a free-standing (112) film of 8 cation layers cut from tetragonal (P42/nmc) HfO2, indexed on a 3.6 × 3.6 × 5.2 Å cell, with 1 H2O taken up on each face per 36 Å² cell / r2SCAN+rVV10 (remark: not checked against measurements; it may have no barrier to the lower form; sensitive to the arrangement of H; only metastable) / interlayer spacing between cation layers 7 and 8 (numbered from the surface with the higher vacuum level) 1.653 angstrom
vacuum-separated ZrO₂ (100) slab containing 8 cation planes and constructed from the tetragonal structure (space group P42/nmc), hkl in the 3.6 × 3.6 × 5.2 Å cell setting, NH-for-O substitution at 3 per 37 Å² on each face / r2SCAN+rVV10 (remark: not checked against measurements; it may have no barrier to the lower form; sensitive to the arrangement of H; only metastable) / interlayer spacing between cation layers 7 and 8 (numbered from the surface with the higher vacuum level) 1.527 angstrom